Task: estimate the r2SCAN result for Sc6TeO12 (space group R-3, no. 148).
Answer: volume 11.4 Å³ per atom